Simulation summary

bare Si(001)-2×1, band of the C-Si stretch of SiH bonded to C and two Cl (mixed with the skeletal bend at C bonded to four Si; one mode per cell) at the reacting site after the step SiH2Cl2(g) → SiHCl2* + H* (at the two atoms of one dimer (bare Si and bare C)), 2.4 nm² cell
functional: r2SCAN+rVV10
remark: not checked against measurements; this method's intensities are noisy on Si and Ge, and weak ones by twofold or more; the product may have lower forms
infrared intensity per cell for polarization perpendicular to the surface: 58 km/mol